Computed values

* orthorhombic Y2MnSbO7 in Imma: r2SCAN+U effective density of valence states at 300 K 1.2e+20 per cm³, distance to the next valence band of its spin 0.31 eV, distance to the valence top of the other spin 1.77 eV
* orthorhombic Ba8Bi3Sb2 in Cmmm: r2SCAN+rVV10 states at the Fermi level per eV per atom of its element (Ba 5d) 0.24, states at the Fermi level per eV per atom of its element (Bi 6s) 0.024, states at the Fermi level per eV per atom of its element (Bi 6p) 0.077, states at the Fermi level per eV per atom of its element (Sb 5s) 0.007, states at the Fermi level per eV per atom of its element (Sb 5p) 0.068
* Ag2ClF in Cmce: HSE06 hybrid DFT computed band gap 2.26 eV
* monoclinic Au2ScO4 in C2/c: r2SCAN meta-GGA distance to the next valence band of its spin 0.00 eV
* trigonal FeRh2O6 in P-31m: r2SCAN+U net magnetic moment 0.22 μB/atom
* tetragonal ScZr6In in P4/mmm: r2SCAN meta-GGA interband ε2 (3 eV) 15, interband ε2 (5 eV) 7.2
* KCrF3 in P4/mmm: r2SCAN+U hole mass (in the ab plane) 36 m_e, hole mass (along c) 3.4 m_e
* hexagonal NaLiCO3 in P-62m: r2SCAN meta-GGA mean Bader basin volume (Na) 8.8 Å³, mean Bader basin volume (Li) 3.2 Å³, mean Bader basin volume (C) 3.2 Å³, mean Bader basin volume (O) 16.9 Å³
* trigonal RbTlPbF6 in P312: r2SCAN meta-GGA hole mass (in the ab plane) 4.8 m_e
* C15H16INORu in P-1: r2SCAN+rVV10 formation energy -0.11 eV/atom
* tetragonal Sr8Sb4OF2 in I4/mmm, 121Sb Mössbauer parameters: r2SCAN+rVV10 mean isomer shift against InSb 1.68 mm/s
* hexagonal Zr5Pb3Si in P6_3/mcm: r2SCAN meta-GGA wavelength (dip in reflectance) 430 nm, reflectance (dip in reflectance) 44 %